| crystal | space group | system | theory | remark | result |
|---|---|---|---|---|---|
| Ba2SnS3F2 | Pnma | at 300 K | r²SCAN | - | lattice contribution to the thermal conductivity along a within one grain of size 100 nm 2.1 W m⁻¹ K⁻¹; b-axis lattice thermal conductivity of a single 100 nm grain 1.4 W m⁻¹ K⁻¹; lattice thermal conductivity κ$_L$ of an individual 100 nm crystallite along the c axis 1.4 W m⁻¹ K⁻¹ |
| CuInS$_3$Sr | P2$_1$/m, #11 | - | r²SCAN + spin-orbit coupling | The undoped crystal's own electrons and holes change the coefficient by 10 μV/K or more up to 10¹⁸ per cm³ at 900 K, and the second set's often at heavier doping and lower temperature too. Those values hang on the gap, and on giving electrons and holes the same relaxation time. r2SCAN usually makes a gap too narrow. HSE06 gives these bands a gap of 1.67 eV | intrinsic σ/τ along the most conductive axis at 600 K 0.0010 ×10¹⁸ per Ω m s; intrinsic σ/τ along the most conductive axis at 900 K 0.042 ×10¹⁸ per Ω m s; undoped electrical conductivity normalised by relaxation time τ (second principal axis, 600 K) 0.00046 ×10¹⁸ per Ω m s; undoped electrical conductivity normalised by relaxation time τ (second principal axis, 900 K) 0.014 ×10¹⁸ per Ω m s; undoped σ/τ along the least conducting axis at 600 K 0.00024 ×10¹⁸ per Ω m s; undoped σ/τ along the least conducting axis at 900 K 0.0067 ×10¹⁸ per Ω m s |
| GeO$_5$Sr$_3$ | P4/ncc, #130 | negative charge carriers (e⁻) | r²SCAN + spin-orbit coupling | - | absolute Seebeck coefficient S(T = 600 K) at doping level N = 1e+18 cm⁻³ -469 μV/K; absolute Seebeck coefficient S(T = 600 K) at doping level N = 1e+19 cm⁻³ -274 μV/K; absolute Seebeck coefficient S(T = 600 K) at doping level N = 1e+20 cm⁻³ -108 μV/K |
| I$_6$K$_2$O$_{18}$Ti | R$\bar{3}$, #148 | at 600 kelvin | r²SCAN | - | wavenumber below which vibrational modes carry 50% of the heat current 39 cm⁻¹; wavenumber below which vibrational modes carry 90% of the heat current 298 cm⁻¹ |